Calculated properties

Crystal & Symmetry & System & Theory & Remark & Result \\
\hline
TaWSe$_{2}$Te$_{2}$ & P3m1 & neutral Te self-interstitial (Te$_\text{i}$), 24-atom cell & SCAN & doubtful: the cells may differ in a second way, such as a distortion that only some of them made, so their differences needn't come from the stated change & average DOS within approximately ±0.4 eV of the Fermi level 0.166 states/eV per atom \\
Sn$_{2}$Ge$_{3}$Si$_{7}$ & P3m1 & neutral Ge vacancy (VGe) (site 1 of 3), 36-atom cell & LDA & - & average DOS within approximately ±0.4 eV of the Fermi level 0.181 states/eV per atom \\
C (carbon) & - & substitutional O (OC) in a sheet, 1 in 32 & PW91 & - & electron affinity 3.50 eV \\
ZnCdGeSiO6 & R3 & - & PBEsol & - & ε$_{s}$ 14.3 \\